LDA (VWN) gives Sc2Pt10SbAs (I4/mmm, tetragonal) (remark: doubtful: it includes the strain energy of another functional's geometry) an energy of mixing from ScPt5Sb and ScPt5As in the P4/mmm structure of 15.00 meV/atom.